O vacancy with added NH near the interface of SiO2 on the polar faces of 4H-SiC, depth 0.7 Å from interface 2 into amorphous SiO2, 4H-SiC C face (000-1)
functional: HSE06
remark: one site in one model; one charge is only metastable; the passivant doesn't stay bonded at the defect; this method missed its lab check
+2/+1 trap level above the valence band edge of 4H-SiC: -1.35 eV

a Si vacancy near the interface of Al2O3 on 4H-SiC(0001), 0.8 Å into the 4H-SiC from interface 1, the Si face, (0001), of 4H-SiC against Al2O3, at a site bonded to 3 C + 1 O
functional: TASK
remark: one site in one model; the defect moves or rebonds away from this site; not converged with the cell's size; the same calculation in HSE06 missed its lab check
+2/-4 trap level above the valence band edge of 4H-SiC: 1.19 eV